DFT results

At the r²SCAN level, BiSO (I4/mmm) shows a lattice parameter a of 3.929 Å, a cell length c of 14.69 Å, a ρ_calc of 7.529 g/cc, a mean nearest-neighbor separation of 2.249 Å and a minimum nearest-neighbour distance of 2.068 Å.